First-principles data

gas-phase dissociative ionization e⁻ + Ta(NEt)F3 → TaF3⁺ + NEt + 2 e⁻ | r²SCAN-D4//ωB97X-D3(BJ) (remark: not checked against measurements) | thermochemical threshold at 0 K 13.83 eV